{"formula": "Ca2In2S5", "case": "two-dimensional crystal, untwisted bilayer, S over a subsurface S site of the other layer", "xc": "r2SCAN+D3(BJ)", "CBM depth below vacuum [eV]": 4.72}